At the r²SCAN level, an iridium substitutional on silicon (Ir_Si) in orthorhombic Si₂ON₂ (disilicon dinitride oxide) [Cmc2₁] (remark: the spin is unsure) shows a local magnetic moment on the Ir atom in charge state +2, within its PAW sphere of 0.31 Bohr magnetons, a local magnetic moment on the Ir atom in charge state 0, within its PAW sphere of 0.58 Bohr magnetons, a local magnetic moment on the Ir atom in charge state -2, within its PAW sphere of 0.59 Bohr magnetons, a local magnetic moment on the Ir atom in charge state -3, within its PAW sphere of 1.16 Bohr magnetons and a local magnetic moment on the Ir atom in charge state -4, within its PAW sphere of 0.60 Bohr magnetons. At the r²SCAN level, an iridium substitutional on gallium (Ir_Ga) in rhombohedral ZnInGaO₄ (IGZO) [R3m] (remark: the spin is unsure) shows a local magnetic moment on the Ir atom in charge state +2, within its PAW sphere of 2.19 Bohr magnetons, a local magnetic moment on the Ir atom in charge state +1, within its PAW sphere of 1.88 Bohr magnetons, a local magnetic moment on the Ir atom in charge state 0, within its PAW sphere of 1.35 Bohr magnetons and a local magnetic moment on the Ir atom in charge state -1, within its PAW sphere of 0.77 Bohr magnetons. At the r²SCAN level, an iridium substitutional on tin (Ir_Sn) in rutile stannic oxide [P4₂/mnm] (remark: the spin is unsure) shows a local magnetic moment on the Ir atom in charge state 0, within its PAW sphere of 0.69 Bohr magnetons.